Computed values

formula; space group; system; method; remark; result; lab value
In6GaNAs6; Cm; neutral vacancy on the In sublattice (site 5 of 6), 42-site supercell; HSE12s; doubtful: the moment doesn't fit the electron count, so bands are partly filled on this k-mesh; "computed HOMO-LUMO gap 0.000 eV; net spin magnetic moment per cell 1.5 μ_B; maximum atom-resolved spin moment 0.131 μ_B"; -
TiWCo4Ni2; Pmm2; -; DFT-PBEsol; -; net magnetization 0.16 μ_B/atom; -
CdZn2S3; Imm2; Ag incorporated on the Cd sublattice, substituted fraction x = 1/5; DFT (LDA); -; "computed widest gap in the density of states around E_F 1.301 eV; computed HOMO-LUMO gap 0.000 eV"; -
ZrPtGa2; Pnma; (001) face, t_film = 9.8 Å; DFT-PBEsol; -; density of electronic states g(E) within roughly 0.2 eV on either side of the Fermi level 0.580 states/eV per atom; -
TiNb7; I4/mmm; (100) face, t_film = 6.9 Å; DFT-HSE06; -; computed E_gap 0.00 eV; bulk Nb0.875Ti0.125 (alloy, Im-3m): band gap = 0 eV (a metal, no gap)
Pt3Ni7; Pmm2; Cu substituting for Ni (site 3 of 7), 1 in 28; DFT-r2SCAN; -; "density of electronic states g(E) within roughly 0.4 eV on either side of the Fermi level 1.091 states/eV per atom; spin polarization near the Fermi level -61.90 %; net spin magnetic moment per cell 24.43 μ_B; maximum atom-resolved spin moment 0.869 μ_B"; -
Y3Fe2B2N3; I4/mmm; (100) face, t_film = 3.4 Å; DFT-PBEsol; -; E_surf 2.23 J/m2; -
IrGa2O6; -; (010)-cut slab, ~10 Å thick, indexed on the ordered crystal's axes, outermost O replaced by S; DFT-HSE06; -; maximum atom-resolved spin moment 0.554 μ_B; -
Mn3Pd7; C2/m; (100) surface, 6.8 Å film; DFT-HSE06; not the ground state; electron work function 4.26 eV; -
AgCdInSe3; Cm; (010) surface, 10.7 Å film; DFT-HSE06; -; computed min. direct gap 1.813 eV; -
TlSbSe2; P1; neutral Sb-on-Se antisite (site 1 of 4), 32-site supercell; SCAN+rVV10; -; "computed widest gap in the density of states around E_F 0.349 eV; computed HOMO-LUMO gap 0.000 eV"; undoped TlSbSe2 (monoclinic, P21): band gap = 0.82 eV (single crystal)
Rh3Ni; Pmmm; -; DFT (LDA); -; density of electronic states g(E) within roughly 0.4 eV on either side of the Fermi level 1.603 states/eV per atom; -
Cu4Mg2SiGeS8; Amm2; -; DFT-HSE06; -; "lattice parameter a 7.669 Å; unit-cell parameter b 7.665 Å; unit cell dimension c 10.41 Å; density ρ 3.583 g cm⁻³; average nearest-neighbour interatomic distance 2.248 Å; S–neighbour distance averaged over the 4 closest atoms 2.321 Å"; -
BeZnSn2As4; I-42m; -; DFT-HSE06; -; "computed widest gap in the density of states around E_F 0.841 eV; computed HOMO-LUMO gap 0.841 eV"; -
RhNi3Ge4; Pm; neutral Ge vacancy (site 1 of 4), 32-atom cell; DFT-r2SCAN; -; "average displacement of first-nearest-neighbor atoms away from the defect site 0.048 Å; maximum atomic displacement in the host lattice 0.149 Å"; -
Cr2Pd9Zn; P4/mmm; Ti incorporated on the Cr sublattice, substituted fraction x = 1/8; PET-OMat-S (machine-learned potential); not the ground state; ΔE_sub -2.40 eV; -
CaPb2SnTe4; P2/m; -; GW (G0W0@PBEsol); -; "computed widest gap in the density of states around E_F 0.786 eV; computed HOMO-LUMO gap 0.786 eV"; -
Ni8Zn5HgGe2; Cmmm; -; PET-OMat-S (machine-learned potential); -; elastic Debye temperature θ_D 256.6 K; -
Ti2Pd2GaSb; I-42d; Nb incorporated on the Ti sublattice, 12.5% Nb substitution; DFT-HSE06; -; "computed widest gap in the density of states around E_F 0.776 eV; computed HOMO-LUMO gap 0.000 eV"; -
Pt4Pd5Zn4; I4/m; -; PET-OMat-S (machine-learned potential); -; "elastic constant C44 70.93 GPa; ν_VRH 0.364; v_L (polycrystal) 4.155 km s⁻¹; isotropic aggregate V_S 1.923 km s⁻¹; elastic Debye temperature θ_D 262.0 K"; -
CaNiRuGe2; I-4m2; -; MACE-MPA-0 (machine-learned potential); -; "elastic constant C44 46.37 GPa; ν_VRH 0.297; v_L (polycrystal) 4.740 km s⁻¹; isotropic aggregate V_S 2.547 km s⁻¹; elastic Debye temperature θ_D 325.7 K"; -
Cu4Al3GaSe2Te6; P1; -; PBEsol+D3(BJ); doubtful: it includes the strain energy of another functional's geometry; ΔE_f -0.22 eV per atom; -
Zn6S2Se3Te; Cm; neutral S-on-Se antisite (site 2 of 3), 36-site supercell; DD-PBE0; -; "computed widest gap in the density of states around E_F 2.102 eV; computed HOMO-LUMO gap 2.102 eV"; -
Ge2C; I41/amd; -; DFT-r2SCAN; -; volume per atom 15.2 A^3/atom; -